* Si, (111)-oriented surface, 12.6 Å film, hydrogen-capped: r²SCAN film thickness t between the outermost non-hydrogen atom centers 10.15 angstrom, smallest separation between two non-hydrogen atoms 2.347 angstrom
* SnGe [F-43m], (110)-oriented surface, 4.4 Å film, hydrogen-capped: GGA-PBE film thickness t between the outermost non-hydrogen atom centers 2.132 angstrom, smallest separation between two non-hydrogen atoms 2.642 angstrom
* SiGe [R-3m], (11-20)-oriented surface, 3.9 Å film, hydrogen-capped: GGA-PBEsol film thickness t between the outermost non-hydrogen atom centers 1.961 angstrom, smallest separation between two non-hydrogen atoms 2.343 angstrom
* 4H-Ge, (10-10)-oriented surface, 10.4 Å film, hydrogen-capped: r²SCAN film thickness t between the outermost non-hydrogen atom centers 9.118 angstrom, smallest separation between two non-hydrogen atoms 2.436 angstrom
* 3C-SiC, (110)-oriented surface, 10.9 Å film, hydrogen-capped: GGA-PBE film thickness t between the outermost non-hydrogen atom centers 9.259 angstrom, smallest separation between two non-hydrogen atoms 1.875 angstrom
* SiSn [Pmma], (100)-oriented surface, 12.4 Å film, hydrogen-capped: DFT-LDA film thickness t between the outermost non-hydrogen atom centers 10.57 angstrom, smallest separation between two non-hydrogen atoms 2.333 angstrom
* SnSi2Ge3 [P3m1], (11-20)-oriented surface, 4.1 Å film, hydrogen-capped: r²SCAN film thickness t between the outermost non-hydrogen atom centers 2.194 angstrom, smallest separation between two non-hydrogen atoms 2.380 angstrom
* cubic diamond (C), (111)-oriented surface, 14.4 Å film, hydrogen-capped: GGA-PBE film thickness t between the outermost non-hydrogen atom centers 12.85 angstrom, smallest separation between two non-hydrogen atoms 1.538 angstrom